Task: estimate the ωB97M-V//ωB97X-D3(BJ) result for the gas-phase dissociation HfF4(SMe2)⁻ (in loosely held pieces) → HfF3(SMe2) + F⁻ (remark: not checked against measurements).
Answer: dissociation energy D_0 4.37 eV

Task: estimate the RPBE ΔSCF on r2SCAN+rVV10 geometries result for a Cl atom (bonded to 3 Ir of the surface) of reacted HCl (split into Cl (on Ir) and H (on Ir)) on pristine Ir(111) (coverage 0.98 per nm²) (remark: not checked against measurements; other products may be lower).
Answer: Cl 2p3/2 XPS chemical shift referenced to Cl bonded to H in the free HCl molecule after addition of the adsorbate-free surface's work function -3.15 eV